DFT results

hybrid DFT (HSE06) run on BaCN2 [R-3m] finished: theoretical energy gap = 4.01 eV
DFT (r2SCAN) run on V2WMo [No. 216] finished: real part of the dielectric constant at a wavelength of 633 nm = -0.07, Im(ε) at 633 nm = 28
r2SCAN+rVV10 run on MgSe [No. 160] finished: m* of holes parallel to the (001) plane = 2.4 m_0, effective mass of holes in the c direction = 0.92 m_0
DFT (r2SCAN) run on LaMnInS3 [No. 62] finished: distance to the convex hull = 68 meV per atom, cohesive energy of the solid = 4.54 eV/atom, ρ = 4.55 g/cm^3